When oxygen solute at the Σ3[1-10](111) symmetrical tilt grain boundary in body-centered cubic tantalum (solute at the most compressed Ta site of the GB, 1 atom per 0.76 nm²) is calculated with r²SCAN (remark: this method missed its lab check; the solute relaxes over 1 Å off that site), the solute segregation energy, referenced to an interstitial site in bulk Ta (negative values favour segregation) is -0.02 eV.

We ran PBE0-D3(BJ)//ωB97X-D3(BJ) on the gas-phase ion-pair formation e⁻ + MgCp(OtBu) → MgCp⁺ + OtBu⁻ + e⁻ (remark: not checked against measurements) and found that its thermochemical threshold at 0 K is 8.86 eV.

We ran HSE06-D3(BJ)//r²SCAN+rVV10 on the etch step (*Ge)GeH2(OH) → *GeH + GeH(OH)(g) (GeH(OH) leaving) on (111) surface of germanium with every outermost atom terminated by a single hydrogen atom (1.25 nm² slab model) (remark: its k-points omit Γ, so the gap may be too wide) and found that its position of the slab's lowest empty electronic level after the step and loss of any gaseous product (vacuum level set to zero) is -3.06 eV.

When an O atom (in HOZn; bonded to H and Zn, and to Zn of the surface) of the adsorbed product of the step O-ZnEt* + OH → O-Zn(OH)* + Et (earlier: ZnEt2 binds at O-H and loses Et as C2H6) on hydroxylated wurtzite ZnO(0001), with 5.6 bridging OH per nm² (coverage 0.92 per nm²) is calculated with r²SCAN on r²SCAN+rVV10 geometries (remark: the slab has an unscreened polarization field; the product may have lower forms), the Bader atomic charge q(O) in the electronic ground state is -1.28 e, the Bader charge on core-ionised O, counting the hole's positive charge is -0.82 e and the core-hole-induced increase in the adsorbate's Bader electron count (overestimates CT) is 0.31.

When the reaction SiH2Cl2 → SiH2Cl* + Cl* (dissociative adsorption) on bare Au(111) (1.16 nm² cell) is calculated with transition-state theory on rev-vdW-DF2//r²SCAN+rVV10 (remark: r2SCAN+rVV10 missed its lab check on barriers; a lower path may exist), the log k (base 10, s⁻¹) referenced to the adsorbed state, T = 300 °C is 1.8 and the log k (base 10, s⁻¹) referenced to the adsorbed state, T = 400 °C is 3.3.

When Ge on Zr's site next to Ge on Zr's site in monoclinic ZrO2 (P21/c) (charge +1, spin 1/2, about Ci symmetry, nucleus: Zr with 7 O at 2.01 to 2.31 Å, 2.26 Å from the atom with the most spin, mean of 2 alike) is calculated with r²SCAN on HSE06 geometries, the CQ(⁹¹Zr) is -35.2 MHz and the spin-up minus spin-down electron count in the atom's Voronoi cell is -0.002 electrons.

We ran HSE06-D3(BJ)//r²SCAN+rVV10 on the etch step (*Si)(*SiH)2Si• + BCl3(g) → (*Si)(*SiH)2SiCl + BCl2(g) (the dangling bond taking Cl from BCl3) on Si(110), with one H on each top Si atom (1.25 nm² cell) (remark: this method missed its lab check on barriers; semilocal DFT tends to lower or remove radicals' barriers) and found that its activation energy from the adsorbed state is 1.05 eV, its E(TS) − E(separated reactants) is 0.68 eV, its reverse activation energy relative to the adsorbed products is 0.12 eV and its ΔE_overall (maximum of later-state minus earlier-state energy, incl. desorption) is 1.23 eV.

We ran ωB97M-V/SMD//B3LYP-D4 on aqueous-phase SiF3-OAl(OH)2(H2O) (bond at the dash intact, prior to any attack) and found that its Wiberg bond index (WBI) for the Si-O bond to the departing group is 0.89, its IAO net charge q(Si) of the central atom is 2.13 e, its q_IAO(leaving O) is -1.06 e, its HOMO eigenvalue is -11.060 eV and its lowest unoccupied molecular orbital (LUMO) energy (state may be diffuse) is 0.412 eV.

We ran LAK on r²SCAN geometries on an O atom (bonded to 1 Ga and 2 Zn at 1.84 to 1.96 Å) (the lower in coupling of 2 such) in amorphous gallium zinc oxide with an atomic Ga:Zn ratio of 1:1 (pristine structure from quench run 5) (remark: such values missed their lab check; a learned potential made the glass) and found that its ¹⁷O NMR quadrupolar coupling parameter C_Q is 4.63 MHz.

We ran HSE06 on r²SCAN geometries on an In atom (bonded to 5 O; to 6 O without the defect; 2.45 Å from the defect) at an O vacancy holding two H (charge +2; as one H on metal and a hydroxyl; the missing O was bonded to 3 In and 1 Ga; nearest metals In at 2.1 Å, Ga at 2.2 Å, In at 2.2 Å, In at 2.5 Å and In at 3.4 Å) in amorphous indium gallium oxide with an atomic In:Ga ratio of 3:1 (remark: such values missed their lab check, which had only other elements; a learned potential made the glass) and found that its ¹¹⁵In C_Q is -256 MHz.

We ran harmonic transition-state theory on RPBE//rev-vdW-DF2 on the Langmuir–Hinshelwood step Ir(CH2CHCH2)3* + O* → Ir(CH2CHCH2)2(CH2CHCH)* + OH* on the (111) surface of Ir precovered with 5.0 O per nm² (lateral cell area: 1.61 nm²) (remark: the barrier may be too high, as the path starts above the reactants' lowest state; may be too fast, as any rise to the separated fragments isn't counted) and found that its log10 of the site-normalized forward rate constant in s⁻¹ at unit coverages, 200 °C is -0.1, its log10 of the site-normalized forward rate constant in s⁻¹ at unit coverages, 300 °C is 2.2 and its log10 of the site-normalized forward rate constant in s⁻¹ at unit coverages, 400 °C is 3.8.

We ran r²SCAN ΔSCF on r²SCAN+rVV10 geometries on a surface N atom (bonded to H and 2 Si, and to Al of the adsorbate; 0.8 Å below the adsorbate-free surface's top heavy atom) beside intact adsorbed AlCl3 on amorphous Si3N4 terminated with 4.3 F and 4.3 NH per nm² (surface concentration Γ = 0.86 nm⁻²) (remark: its lab check passed, but had no case like this; one small patch, and a learned potential made the glass; the surface is metastable, as it has a lower form) and found that its N 1s BE (vs. E_vac of the adsorbate-free surface, one-point calibration to experiment) is 403.95 eV, its N 1s core-level shift with respect to the substrate line is 1.13 eV, its initial-state part of BE(N 1s) − BE(substrate N 1s) is 0.87 eV and its final-state contribution to the N 1s core-level shift relative to the substrate peak is 0.26 eV.

We ran LDA on (Zn, Si) co-doped layered hexagonal Al0.67Sc0.33N with 4.17% Zn and 4.17% Si on the cation sites, layers held flat (fully relaxed, single Al28Sc16Si2Zn2N48 SQS) (remark: not checked against measurements) and found that its cell length a is 3.408 Å and its c-axis lattice constant is 4.230 Å.

When Ga on Al's site next to interstitial O in α-Al2O3 (R-3c) (in its lowest form at each charge) is calculated with DD-r²SCAN (remark: not checked against measurements), the Ω_rel at q = 0 is 10.3 Å^3, the slope of the defect formation energy versus biaxial strain in the (001) plane (tensile positive) for charge state 0 is -330 meV/%, the rate of change of the formation energy with uniaxial-stress tensile strain along [100], q = 0, lowest value over orientations is -152 meV/% and the rate of change of the formation energy with uniaxial-stress tensile strain along [100], q = 0, highest value over orientations is -73 meV/%.

When the tetragonal polymorph of HfO2 (P42/nmc) with 3.12% of its cation sites taken by La and 3.12% by P (fully relaxed, single Hf30LaPO64 SQS) is calculated with GGA-PBEsol (remark: not checked against measurements; the tetragonal cell is distorted, and is tetragonal only on average), the shortest pseudocubic lattice parameter is 5.068 Å, the intermediate pseudo-cubic cell parameter is 5.074 Å and the longest cell edge in the pseudocubic setting is 5.186 Å.

When Ga on Zn's site next to a vacancy of In in InGaZnO4 (P2/m) (with its cations ordered, on the In site with 6 O neighbours at a mean 2.19 Å, net spin 1 μB at charge -1 and 0 μB at charge -2) is calculated with HISS (remark: from an extrapolated curve; such barriers missed their lab check, and real ones can be far lower), the hole capture barrier Eb (classical, CCD, initial charge state q = -2) is 0.08 eV.

When the reaction AlMe3 → AlMe2* + Me* (dissociative adsorption) on bare rutile TiO2(110) (lateral cell area of 1.15 nm²) is calculated with rev-vdW-DF2//r²SCAN+rVV10 (remark: not checked against measurements; other bonds change too; sensitive to the slab's thickness), the energy of the product relative to the separated reactants is -1.42 eV.

When an m-HfO2 (001) slab in vacuum (P21/c, 6 cation layers) (2×1 cell with bare faces: 2 Sc substituted for Hf, 1 V_O, 53 Å² cell, dopant layer = 2nd cation layer from the surface) is calculated with LDA on r²SCAN+rVV10 geometries (remark: the same calculation in r2SCAN+rVV10 missed its lab check), the energy of segregation from the centre of the film (negative if favourable) is -0.137 eV per Sc.

We ran harmonic transition-state theory on r²SCAN+rVV10//rev-vdW-DF2 on the elementary step ZrBr4(ads) + SiI3(ads) → ZrBr3(ads) + SiBrI3(ads) on Si-terminated ZrSi2(021) (c < a < b axis setting) (remark: the same calculation in rev-vdW-DF2 missed its lab check on barriers; only an estimate, as no saddle converged) and found that its log10 of the site-normalized forward rate constant in s⁻¹ at unit coverages, 200 °C is 2.8, its log10 of the site-normalized forward rate constant in s⁻¹ at unit coverages, 300 °C is 4.8 and its log10 of the site-normalized forward rate constant in s⁻¹ at unit coverages, 400 °C is 6.2.

We ran ωB97X-D3(BJ) on the transition state of the gas-phase protolysis MoO2I2 + HN(CH3)2 → MoO2(N(CH3)2)I + HI (singlet path) and found that its bond-breaking Mo···I distance is 4.36 Å, its MBO(Mo–I) for the breaking bond is 0.07, its bond-breaking H···N distance is 1.28 Å, its MBO(H–N) for the breaking bond is 0.37, its incipient Mo–N bond distance is 2.00 Å and its MBO of the forming Mo–N bond is 0.77.

When Ge DB with Ge_2O backbonding near the SiO2/Ge(001) interface (0.6 Å into the Ge from interface 1, total charge 0, reaction: Ge• + HCl → Ge-Cl + H) is calculated with HSE (remark: one path at one site in one model; the released atom ends up bonded, not free; an end point may not be fully relaxed; may include a change elsewhere in the stack; the path dips below its start; not checked against measurements), the initial-state energy on the reaction path, measured from the bare neutral dangling bond and isolated HCl is 0.72 eV.

When a free-standing 0.42 nm diameter [0001] nanowire of Ni2Al3 (P-3m1) (5 atoms per repeat, as Al3Ni2) is calculated with RPBE on rescaled r²SCAN geometries (remark: not checked against measurements; run without spin, though it may be magnetic), the excess energy with respect to bulk at 0 K is 1.386 eV per atom and the energy relative to bulk, normalised to the nominal surface area (T = 0 K) is 1.67 J/m².

We ran r²SCAN-D4//ωB97X-D3(BJ) on SiH3N(CH3)2 + In(CH3)3 → SiH2(CH3)(N(CH3)2) + InH(CH3)2 (ligand exchange, gas phase) (remark: not checked against measurements) and found that its reaction enthalpy ΔHr (298 K) is -29.0 kJ/mol.

When the reaction W-O + HBr → W-Br + H-O of one molecule with one W-O bond in a-WO3 (for the bond with the lowest-lying transition state identified) is calculated with r²SCAN on r²SCAN+rVV10 geometries (remark: barely checked against measurements; a learned potential made the glass; its cells are open ones, with large voids; probably about 0.2 eV too low, to judge by coupled cluster on molecules; the search is unsure in glasses with a metal; the molecule may have easier ways to react; the attacked bond doesn't fully break), the activation energy relative to the molecule's lowest-energy state next to the bond is 0.27 eV.

When the second intermediate in the aqueous cleavage of the Si-Si bond of SiF2-Si on an edge of a ten-atom cage cut from silicon and capped with H, as on a (100) face (a cluster model of silicon) by F⁻ with NH4⁺ (3 further explicit waters, etchant at 1 mol/L, its parts already together, associative path; at this point: with the bond broken and a new group on the center) is calculated with B3LYP-D4/C-PCM, the Si-Si bond distance (bond to the leaving group) is 5.245 Å.

When As-substituted β-Ga2O3 (C2/m, As on Ga sites, As/(As+Ga) = 8.33 at.%, 3.2×10²¹ cm⁻³) (periodic array of neutral dopants, site beside 6 O, at the undoped r2SCAN lattice, a competing form, moved to the site beside 4 O, site symmetry m) is calculated with r²SCAN (remark: not checked against measurements), the energy relative to the preferred form with site symmetry m is 0.33 eV, the avg. NN bond length at the As atom is 1.957 Å, the length of the shortest bond to arsenic is 1.775 Å, the length of the longest bond between arsenic and its nearest neighbours is 2.307 Å and the off-site displacement of the arsenic atom is 0.18 Å.

We ran r²SCAN+rVV10 on the reaction O-ZnMe* + H2O → O-Zn(OH)* + CH4 (co-reactant's ligand exchange; following O-H* + ZnMe2 → O-ZnMe* + CH4; the grafted Zn is bonded to one O and two OH of the surface) on β-phase Ga2O3(010) surface after hydroxylation, with areal densities of 5.8 nm⁻² for terminal OH and 5.8 nm⁻² for bridging OH (lateral cell area of 1.37 nm²) (remark: not checked against measurements) and found that its precursor-state adsorption energy before reaction (negative = bound) is -0.92 eV, its reaction energy from separated reactants to separated products is -0.02 eV, its reaction energy from separated reactants to separated products, best site found is -1.17 eV, its reaction energy to the adsorbed product state, referenced to the separated reactants, before desorption is -0.34 eV and its energy cost of desorbing the gaseous product from the surface is 0.33 eV.

When the etch reaction CdF2(s) + 2 pyridine(g) → CdF2(py)2(g) (py = pyridine) of periodic bulk crystal of CdF2 (Fm-3m) is calculated with ωB97M-V//r²SCAN+rVV10 (remark: only r2SCAN+rVV10 has a lab check's verdict), the overall reaction energy, normalised to the number of atoms removed is 1.34 eV.

When an NbOI2-type monolayer of TaOClI (Cl and I on alternate bridges, with the metals paired across Cl) (relaxed from a polar start) is calculated with r²SCAN (remark: not checked against measurements; it has no polar well), the valence band edge Ev relative to the vacuum above the top surface is -5.748 eV and the conduction band edge Ec relative to the vacuum level on the upper side is -4.627 eV.

When the dissociation of adsorbed RuO4 into adsorbed RuO3 and O on CO-precovered Ru(0001) (5.9 CO per nm²) (lateral cell area: 1.02 nm²) is calculated with harmonic transition-state theory on r²SCAN+rVV10//rev-vdW-DF2 (remark: the same calculation in rev-vdW-DF2 missed its lab check on clean surfaces' barriers; an adsorbed state may be short-lived; it may split as it lands; may be too fast, as any rise to the separated fragments isn't counted), the log₁₀ of the forward rate constant kf (s⁻¹) at 200 °C is 12.5, the log₁₀ of the forward rate constant kf (s⁻¹) at 300 °C is 12.6 and the log₁₀ of the forward rate constant kf (s⁻¹) at 400 °C is 12.7.

When Si–O bond scission in Si(CH3)(OH)2-OSiH3, a molecular model of low-k organosilicate glass, via acidic hydrolysis with H3O⁺ in water (4 additional explicit water molecules, 1 M etchant, associative mechanism) is calculated with LC-ωPBE-D3(BJ)/SMD//B3LYP-D4 (remark: this method missed its lab check; the change with temperature is unreliable; probably too high, as the hydronium must stay beside the bond), the log10(k_Eyring/s⁻¹) per bond at 80 °C with 1 mol/L etchant is -1.1 and the log10(k_Eyring/s⁻¹) per bond at 160 °C with 1 mol/L etchant is -0.4.

When an O atom (neighbours In at 2.14 Å (which has 5 O), In at 2.14 Å (6 O), In at 2.16 Å (6 O); 2.52 Å from the defect) at interstitial H (charge -1; as H on metal; nearest metals Zn at 1.6 Å, In at 2.2 Å, Zn at 2.4 Å, In at 3.1 Å and Zn at 3.1 Å) in amorphous indium zinc oxide with an atomic In:Zn ratio of 1:2 is calculated with HSE06 ΔSCF on r²SCAN geometries (remark: not checked against measurements; a learned potential made the glass; usually not the lowest form at this charge; without the cell's charged background, about 0.2 eV higher per unit of positive charge), the O 1s XPS binding energy shift vs. the mean over O atoms in the defect-free film is -0.67 eV.